DFT results

amorphous Ga-Zn oxide (Ga:Zn = 5:1), O atom (bonded to 2 Ga and 1 Zn; 3.11 Å from the defect) at interstitial H (charge -1; as H on metal; nearest metals Ga at 1.6 Å, Ga at 2.3 Å, Ga at 2.6 Å, Ga at 3.0 Å and Ga at 3.2 Å) by r²SCAN (remark: such values missed their lab check; a learned potential made the glass; usually not the lowest form at this charge) => ¹⁷O quadrupole coupling constant (C_Q) 4.20 MHz, asymmetry parameter η of the electric field gradient tensor 0.10
a-InGaO (In:Ga = 2:1), O atom (bonded to 3 In; 3.92 Å from the defect) at an O vacancy holding one H (charge +1; as H on metal; the missing O was bonded to 2 In and 1 Ga; nearest metals Ga at 1.9 Å, In at 2.3 Å, In at 2.6 Å, In at 3.2 Å and In at 3.4 Å) by r²SCAN (remark: such values missed their lab check; a learned potential made the glass) => ¹⁷O quadrupole coupling constant (C_Q) 5.79 MHz, asymmetry parameter η of the electric field gradient tensor 0.37
a-GaZnO (Ga:Zn = 1:5), O atom (bonded to 2 Ga and 1 Zn; 3.24 Å from the defect) at an O vacancy (charge +2; the missing O was bonded to 4 Zn; nearest metals Zn at 1.6 Å, Zn at 1.9 Å, Zn at 2.2 Å, Zn at 2.5 Å and Zn at 3.1 Å) by LAK on r²SCAN geometries (remark: such values missed their lab check; a learned potential made the glass; includes a lasting rearrangement of the glass; the sign means little, as η is near 1) => ¹⁷O quadrupole coupling constant (C_Q) 3.01 MHz
amorphous oxide with a metal composition of In:Ga:Zn = 2:3:1, O atom (bonded to 2 In and 1 Ga at 1.81 to 2.15 Å), pristine structure from quench run 8 by r²SCAN with semicore states (remark: such values missed their lab check; a learned potential made the glass) => ¹⁷O quadrupole coupling constant (C_Q) 5.28 MHz